First-principles data

With HSE06, we obtain for cubic Mg6Ga2N [#225] a density of states within about 0.2 eV of the Fermi energy of 0.343 states/eV per atom.
With rSCAN, we obtain for cubic ZrNi3B [#221] a density of states within about 0.2 eV of the Fermi energy of 0.877 states/eV per atom.
Calculations on rhombohedral Ga2AsBi [#160] (same cell size and shape as Ga2AsSb) with HSE06 yield a density of states within about 0.2 eV of the Fermi energy of 0.029 states/eV per atom.
Calculations on cubic MgHfPtZn [#216] ((001) in-plane biaxial strain of -0.75%) with rSCAN yield a density of states within about 0.2 eV of the Fermi energy of 0.428 states/eV per atom and an average electron speed at the Fermi level of 4.546 10⁵ m/s.
Calculations on tetragonal LaRu2Ga2C [#123] with r²SCAN+SOC yield a density of states within about 0.2 eV of the Fermi energy of 0.551 states/eV per atom.
Calculations on rhombohedral Hf2Mn3Fe [#166] (under uniaxial strain of +2% in the [0001] direction, other dimensions fixed) with r2SCAN yield a density of states within about 0.2 eV of the Fermi energy of 0.723 states/eV per atom, a spin polarization near EF of 50.75 % and a max. atomic spin moment ms of 2.027 μ_B.
Calculations on monoclinic HfTa2Nb2 [#12] with HSE06 yield a density of states within about 0.2 eV of the Fermi energy of 1.044 states/eV per atom.
With PBEsol, we obtain for tetragonal TaNbRu3Co3 [#99] (remark: doubtful: the average over energy may be far from the value at the Fermi level itself, and can even change the other way) a density of states within about 0.2 eV of the Fermi energy of 1.079 states/eV per atom.